First-principles data

| Crystal | Symmetry | Method | Remark | Formation energy [eV/atom] | observed |
|---|---|---|---|---|---|
| CeAgCuGe2 | I-4m2 | PBEsol | doubtful: it includes the strain energy of another functional's geometry | -0.42 | - |
| Pd3Pt2NiSiGe2 | #6 | PBEsol | - | -0.57 | - |
| CoNiSi2 | #25 | PBE | - | -0.46 | - |
| NaAgN2O4 | Cm | PBEsol | - | -0.67 | - |
| AgCuS | Cmcm | PBEsol | - | -0.10 | - |
| CuSO4 | Cmcm | PBEsol | - | -1.14 | CuSO4 (chalcocyanite, Pnma): formation enthalpy = -771.4 kJ/mol, or -1.333 eV/atom (298.15 K) |
| PtSTe | P3m1 | PBEsol | - | -0.35 | - |
| SnW3O8 | Immm | LDA | doubtful: it includes the strain energy of another functional's geometry | -2.13 | - |
| ScTaPbGe3 | #5 | r²SCAN | doubtful: it includes the strain energy of another functional's geometry | -0.09 | - |
| CaCr2S4 | Fd-3m | PBE | - | -1.01 | - |
| LiSc3 | #221 | PBEsol | - | 0.23 | - |
| GeSc2Se2Te2 | #44 | MACE-MPA-0 (machine-learned potential) | - | -0.99 | - |